Simulation summary

r2SCAN+D3(BJ) gives the (10-10) MgPtSn surface (P-62m) (10.7 Å thick film) a work function of 4.48 eV. r2SCAN meta-GGA gives the (100) Cs2HfCl4Br2 surface (C2/m) (12.7 Å thick film) an EA of 2.17 eV. r2SCAN meta-GGA predicts that Fr2AgBiI6 (Fm-3m) has an a of 12.17 Å. HSE06 hybrid DFT predicts that the point defect Vac(Nb)× (site 1 of 3) in ordered HfTa0.5Nb1.5N3 (P3m1) (supercell size: 48 atoms) has a DOS within ~0.4 eV of E_F of 0.206 states/eV per atom. MACE-MPA-0 (machine-learned potential) gives Na3GaI4 (I4/mmm) a cell volume per atom of 35.7 Å3/atom. BEEF-vdW predicts that ordered MoS1.5Te0.25Se0.25 (P1) (remark: doubtful: it includes the strain energy of another functional's geometry) has an E_f of -0.75 eV atom⁻¹. r2SCAN meta-GGA predicts that C substituting for B in Y2Ru2BSi2 (C2/m) (1 in 4) has an energy of substitution of 0.21 eV. N12 predicts that IrNi3Si4 (R3) has a DOS within ~0.4 eV of E_F of 0.300 states/eV per atom.